{"compound": "surface obtained by adding 13.5 F atoms per nm² to pristine Si(100) with tilted dimers in p(2×2) order", "system": "one impact of a neutral 25 eV Cl atom, θi = 0°, aimed at a spot 0.1 Å from the highest-lying Si atom, trajectory line 1.30 Å from F lying 0.8 Å above the top and 1.50 Å from F lying 0.6 Å above the top, T = 0 K, evaluated at the force maximum on the projectile", "method": "r2SCAN+rVV10 on r2SCAN geometries", "remark": "not checked against measurements; one trajectory, not a mean", "potential energy referenced to the undisturbed surface and a distant projectile [eV]": 12.93}
{"compound": "fluorinated monoclinic HfO2(-111), with 18.3 F per nm²", "system": "one impact of a neutral 35 eV Ar atom, incident along the normal, aimed at a point 0.1 Å from the highest atom, which is F, on a line that passes 0.08 Å from F 1.8 Å above the top and 0.69 Å from Hf at the top, slab at 0 K, at the moment of the greatest force on the projectile", "method": "DFT-r2SCAN", "remark": "not checked against measurements; one trajectory, not a mean", "potential energy referenced to the undisturbed surface and a distant projectile [eV]": 16.53}